DFT results

Crystal  Space group  Method  Cell volume per atom [Å³/atom]
Mg4InSn5  P4/mmm  r2SCAN  24.3
rhombohedral Bi2SbAs  R3m  r2SCAN+rVV10  31.9